Crystal	System	Method	Remark	Result
bare WC(0001), ending in W	ordered monolayer of the amine C18H39N (R-NH2 → RNH2*, R = octadecyl), surface density 4.55 molecules per nm², 1 in each cell	rev-vdW-DF2	this kind of calculation missed its lab check; such changes were mostly too negative	change in work function on coating -2.82 eV
adsorbate-free α-Al$_2$O$_3$(0001)	ordered monolayer of the thiol C18H38S (R-SH → RS* + H*, R = octadecyl, H* on a surface anion), surface density 3.41 molecules per nm², 2 in each cell	optB88-vdW on rev-vdW-DF2 geometries	this kind of calculation missed its lab check; such changes were mostly too negative	change in work function on coating (the step in the vacuum level, with no band bending) 0.99 eV
unmodified rhodium (111)	ordered monolayer of the phosphonic acid C11H25O3P (R-PO(OH)2 → RPO3H* + ½ H2, R = undecyl), surface density 4.02 molecules per nm², 1 in each cell	optB88-vdW on rev-vdW-DF2 geometries	this kind of calculation missed its lab check; such changes were mostly too negative; noisy by about 0.05 eV	change in work function on coating -1.29 eV
unpassivated (110) face of rutile-structured TiO$_2$	ordered monolayer of the phosphonic acid C7H9O3P (R-PO(OH)2 → RPO3H* + H*, R = benzyl, H* on a surface anion), surface density 3.49 molecules per nm², 2 in each cell	BEEF-vdW on rev-vdW-DF2 geometries	this kind of calculation missed its lab check; sensitive to the slab's thickness; such changes were mostly too negative; protons moved, so the layer isn't quite the equation's product	change in work function on coating (the step in the vacuum level, with no band bending) -1.44 eV
bare (10-10)-oriented GaN surface	ordered monolayer of the alcohol C8H18O (R-OH → RO* + H*, R = octyl, H* on a surface anion), surface density 3.04 molecules per nm², 1 in each cell	optB88-vdW on rev-vdW-DF2 geometries	this kind of calculation missed its lab check; such changes were mostly too negative	change in work function on coating (the step in the vacuum level, with no band bending) -0.05 eV
bare monoclinic ZrO$_2$(-111) substrate	ordered monolayer of the phosphonic acid C11H23O3P (R-PO(OH)2 → RPO3H* + H*, R = undec-10-enyl, H* on a surface anion), surface density 2.25 molecules per nm², 1 in each cell	r2SCAN+rVV10 on rev-vdW-DF2 geometries	this kind of calculation missed its lab check; such changes were mostly too negative; protons moved, so the layer isn't quite the equation's product	change in work function on coating (the step in the vacuum level, with no band bending) -0.83 eV
unmodified platinum (111)	ordered monolayer of the sulfonic acid C12H26O3S (R-SO3H → RSO3* + ½ H2, R = dodecyl), surface density 4.28 molecules per nm², 2 in each cell	r2SCAN+rVV10 on rev-vdW-DF2 geometries	this kind of calculation missed its lab check; such changes were mostly too negative; includes a rearrangement of the surface	change in work function on coating -2.67 eV
unmodified aluminum (111)	ordered monolayer of the carboxylic acid C7H5F9O2 (R-COOH → RCOO* + ½ H2, R = 1H,1H,2H,2H-perfluorohexyl), surface density 2.9 molecules per nm², 1 in each cell	optB88-vdW on rev-vdW-DF2 geometries	this kind of calculation missed its lab check; such changes were mostly too negative; noisy by about 0.05 eV; a thicker slab binds a little more weakly	change in work function on coating -0.50 eV
unmodified nickel (111)	ordered monolayer of the alkyne C14H26 (R-C≡CH → RCC* + ½ H2, R = dodecyl), surface density 5.5 molecules per nm², 2 in each cell	optB88-vdW on rev-vdW-DF2 geometries	this kind of calculation missed its lab check; such changes were mostly too negative; noisy by about 0.05 eV	change in work function on coating -1.47 eV
unpassivated (110) face of rutile-structured SnO$_2$	ordered monolayer of the carboxylic acid C13H26O2 (R-COOH → RCOO* + H*, R = dodecyl, H* on a surface anion), surface density 3.11 molecules per nm², 2 in each cell	rev-vdW-DF2	this kind of calculation missed its lab check; sensitive to the slab's thickness; such changes were mostly too negative	change in work function on coating (the step in the vacuum level, with no band bending) -1.74 eV
bare (110)-oriented RuAl surface	ordered monolayer of the carboxylic acid C13H23F3O2 (R-COOH → RCOO* + ½ H2, R = 12,12,12-trifluorododecyl), surface density 3.19 molecules per nm², 2 in each cell	r2SCAN+rVV10 on rev-vdW-DF2 geometries	this kind of calculation missed its lab check; r2SCAN+rVV10's magnetism here may be an artefact; such changes were mostly too negative	change in work function on coating -0.45 eV
unmodified ruthenium (10-10)	ordered monolayer of the amine C12H27N (R-NH2 → RNH2*, R = dodecyl), surface density 4.36 molecules per nm², 1 in each cell	rev-vdW-DF2	this kind of calculation missed its lab check; such changes were mostly too negative	change in work function on coating -2.87 eV
bare Ta(110)	ordered monolayer of the carboxylic acid C7H5F9O2 (R-COOH → RCOO* + ½ H2, R = 1H,1H,2H,2H-perfluorohexyl), 3.72 molecules per nm², 2 per cell	BEEF-vdW on rev-vdW-DF2 geometries	this kind of calculation missed its lab check; such changes were mostly too negative; a carboxylate has bent over, and binds through its carbon too	change in work function on coating 0.74 eV
bare TiN(100)	ordered monolayer of the alkyne C20H38 (R-C≡CH → RCC* + ½ H2, R = octadecyl), 4.48 molecules per nm², 2 per cell	rev-vdW-DF2	this kind of calculation missed its lab check; such changes were mostly too negative	change in work function on coating 0.63 eV
unmodified iridium (111)	ordered monolayer of C6H6O (R-OH → RO* + ½ H2, R = phenyl), surface density 4.49 molecules per nm², 2 in each cell	BEEF-vdW on rev-vdW-DF2 geometries	this kind of calculation missed its lab check; such changes were mostly too negative	change in work function on coating -1.21 eV
bare (10-10)-oriented AlN surface	ordered monolayer of the phosphonic acid C12H11O3P (R-PO(OH)2 → RPO3H* + H*, R = biphenyl-4-yl, H* on a surface anion), surface density 4.32 molecules per nm², 2 in each cell	r2SCAN+rVV10 on rev-vdW-DF2 geometries	this kind of calculation missed its lab check; such changes were mostly too negative; protons moved, so the layer isn't quite the equation's product; the molecules pull a cation off the surface, and may etch it	change in work function on coating (the step in the vacuum level, with no band bending) -1.42 eV
clean β-Ga$_2$O$_3$(010)	ordered monolayer of the phosphonic acid C6H7O3P (R-PO(OH)2 → RPO3H* + H*, R = phenyl, H* on a surface anion), surface density 2.91 molecules per nm², 2 in each cell	optB88-vdW on rev-vdW-DF2 geometries	this kind of calculation missed its lab check; such changes were mostly too negative; protons moved, so the layer isn't quite the equation's product; includes a rearrangement of the surface	change in work function on coating (the step in the vacuum level, with no band bending) -1.13 eV
unmodified copper (110)	ordered monolayer of the amine C18H39N (R-NH2 → RNH2*, R = octadecyl), surface density 3.72 molecules per nm², 1 in each cell	r2SCAN+rVV10 on rev-vdW-DF2 geometries	this kind of calculation missed its lab check; such changes were mostly too negative; a thicker slab binds a little more weakly	change in work function on coating -2.27 eV